Computed values

crystal, symmetry, method, result
V2Mn3Si (vanadium manganese silicide), #65, r2SCAN, C44 118 GPa; C55 114 GPa; C66 63.5 GPa
BaIr(PO4)2, #12, r2SCAN, C44 41.7 GPa; C55 34.6 GPa; C66 41.2 GPa; C15 -16.3 GPa; C25 -14.1 GPa; C35 -13.3 GPa
Li2AgPb, F-43m, r2SCAN, C11 53.0 GPa; C12 41.0 GPa; C44 37.3 GPa
Sc3As2Te, #194, r2SCAN, C11 151 GPa; C12 47.2 GPa; C13 53.9 GPa; C33 142 GPa; C44 68.5 GPa